Computed values

PBE0-D3(BJ)/SMD//B3LYP-D4 predicts that the aqueous cleavage of the Si-O bond of SiF-O at a corner of the cube Si8O12, whose other corners bear H (a cluster model of SiO2) by water (3 additional explicit water molecules, pure water, associative mechanism) (remark: this method missed its lab check) has a Gibbs energy of the reactant complex relative to the separated reactants (25 °C) of 23.2 kJ/mol, a Gibbs energy of the first transition state relative to the separated reactants (Si-O forms, 25 °C) of 54.9 kJ/mol, a Gibbs energy of the first intermediate relative to the separated reactants (adduct, 25 °C) of 26.7 kJ/mol, a Gibbs energy of the second intermediate relative to the separated reactants (adduct, 25 °C) of 37.1 kJ/mol, a Gibbs energy of the third transition state relative to the separated reactants (Si-O breaks and H transfer, 25 °C) of 64.3 kJ/mol and a Gibbs energy of the product complex relative to the separated reactants (25 °C) of 12.0 kJ/mol.